When Ge3 Ni2 Pd1 Pt1 Si1 [Pm] is calculated with rSCAN, the D(E) averaged from about 0.2 eV below to about 0.2 eV above E$_F$ is 0.315 states/eV per atom.
We ran r2SCAN+SOC on PdPtB [P2/m] (+0.75% biaxial strain in the (001) plane) and found that its D(E) averaged from about 0.2 eV below to about 0.2 eV above E$_F$ is 0.264 states/eV per atom.